Q: What does HSE12s+SOC give for the (100) face of In4GaP4Sb in No. 44 (4.2 Å thick layer)?
A: The computed band-gap energy is 1.12 eV.

Q: What does r²SCAN give for the (11-20) face of SrPtAl2 in No. 166 (10.8 Å thick layer)?
A: The computed band-gap energy is 0.00 eV.

Task: estimate the PBEsol result for the (001) face of MoGe2O6 in No. 15 (5.3 Å thick layer).
Answer: computed band-gap energy 1.89 eV

Q: What does r²SCAN give for the (0001) surface of SnGe in P63/mmc (14.1 Å film, hydrogen-capped) (remark: doubtful: the gap is so narrow that the bands may be crossed or inverted)?
A: The computed band-gap energy is 0.14 eV.

Q: What does LDA give for Ga3AlSb2As2 in No. 38?
A: The computed band-gap energy is 0.00 eV.

Q: What does r2SCAN+rVV10 give for the (110) face of Ni3B in No. 82 (11.8 Å thick layer)?
A: The computed band-gap energy is 0.00 eV.
As measured, bulk Ni3B (Pnma) has a band gap of 0 eV (a metal, no gap).

Q: What does HSE06 give for the (11-20) face of Ni2CuAl2 in No. 156 (7.9 Å thick layer)?
A: The computed band-gap energy is 0.00 eV.

Q: What does HSE12 give for the (100) face of FrAlPo2 in No. 15 (11.2 Å thick layer)?
A: The computed band-gap energy is 2.15 eV.

Task: estimate the HSEsol result for Ti2GeO6 in C2/c.
Answer: computed band-gap energy 5.50 eV

Q: What does LDA give for the (100) face of NbMo4 in No. 87 (10.6 Å thick layer)?
A: The computed band-gap energy is 0.00 eV.

Q: What does HISS give for Ti2Ag3 in No. 139?
A: The computed band-gap energy is 0.00 eV.

Task: estimate the r2SCAN+D3(BJ) result for Nb3Te2 in No. 69.
Answer: computed band-gap energy 0.00 eV